According to DFT-r2SCAN, w-ZnO with 4.17% Y and 2.08% compensating vacancies on the cation sublattice (stress-free, one quasi-random Zn45Y2O48 cell) (remark: not checked against measurements) has a longitudinal acoustic velocity along c (open circuit) of 6.34 km s⁻¹.
According to DFT-HSE06, wz-ZnS with a cation-site Mg concentration of 33.3% (stress-free, one quasi-random Zn32Mg16S48 cell) (remark: not checked against measurements) has a longitudinal acoustic velocity along c (open circuit) of 6.05 km s⁻¹.
According to r2SCAN+rVV10, wurtzite ZnS with Ca on 41.7% of the cation sites (stress-free, one quasi-random Zn28Ca20S48 cell) (remark: not checked against measurements) has a longitudinal acoustic velocity along c (open circuit) of 4.92 km s⁻¹.
According to DFT-PBEsol, wz-GaN with a cation-site Nd concentration of 33.3% (stress-free, one quasi-random Ga32Nd16N48 cell) (remark: not checked against measurements) has a longitudinal acoustic velocity along c (open circuit) of 5.83 km s⁻¹.
At the DFT-PBEsol level, wurtzite GaN with P on 8.33% of the anion sites (stress-free, Ga48P4N44 cell) (remark: not checked against measurements) shows a longitudinal acoustic velocity along c (open circuit) of 7.78 km s⁻¹.
According to r2SCAN+rVV10, wurtzite Zn0.67Mg0.33O with 4.17% of the anions replaced by Se (stress-free, one quasi-random Zn32Mg16O46Se2 cell) (remark: not checked against measurements) has a longitudinal acoustic velocity along c (open circuit) of 6.65 km s⁻¹.